Si, substitutional nitrogen neighboring substitutional nitrogen, charge 0, D3d symmetry, atom: the other of the defect's two N, with 3 Si as neighbours by r²SCAN -> on-site force constant along the stiffest axis (all other atoms fixed) 19.5 eV/Å², middle eigenvalue of the on-site force-constant matrix with all other atoms held fixed 19.4 eV/Å², minimum principal value of the onsite force-constant tensor Φ_ii (all other atoms clamped) 6.15 eV/Å²
HfO2 (Pca21), Si on Hf's site next to interstitial H, charge -1, C1 symmetry, atom: the defect's Si, with 1 H and 3 O as neighbours by r²SCAN -> on-site force constant along the stiffest axis (all other atoms fixed) 47.9 eV/Å², middle eigenvalue of the on-site force-constant matrix with all other atoms held fixed 38.7 eV/Å², minimum principal value of the onsite force-constant tensor Φ_ii (all other atoms clamped) 33.8 eV/Å²
alpha-Al2O3, silicon incorporated on the aluminum sublattice neighboring hydrogen at an interstitial site, charge 0, C1 symmetry, atom: the defect's H, with 1 Si as neighbours by r²SCAN (remark: the structure may be metastable in r2SCAN) -> on-site force constant along the stiffest axis (all other atoms fixed) 27.6 eV/Å², middle eigenvalue of the on-site force-constant matrix with all other atoms held fixed 4.68 eV/Å², minimum principal value of the onsite force-constant tensor Φ_ii (all other atoms clamped) 4.43 eV/Å², E_ZP(H) − E_ZP(D) in the harmonic approximation 87 meV
alpha-quartz SiO2 (P3221), oxygen self-interstitial, charge -2, C1 symmetry, atom: the defect's O, with 2 Si as neighbours by r²SCAN -> on-site force constant along the stiffest axis (all other atoms fixed) 32.6 eV/Å², middle eigenvalue of the on-site force-constant matrix with all other atoms held fixed 27.2 eV/Å², minimum principal value of the onsite force-constant tensor Φ_ii (all other atoms clamped) 5.79 eV/Å²
β-Si3N4, carbon incorporated on the nitrogen sublattice neighboring carbon incorporated on the silicon sublattice, charge +2, C1 but nearly Cs symmetry, atom: the defect's C with the shorter distance to its nearest N, with 2 N and 1 C as neighbours by r²SCAN -> on-site force constant along the stiffest axis (all other atoms fixed) 54.9 eV/Å², middle eigenvalue of the on-site force-constant matrix with all other atoms held fixed 50.6 eV/Å², minimum principal value of the onsite force-constant tensor Φ_ii (all other atoms clamped) 19.6 eV/Å²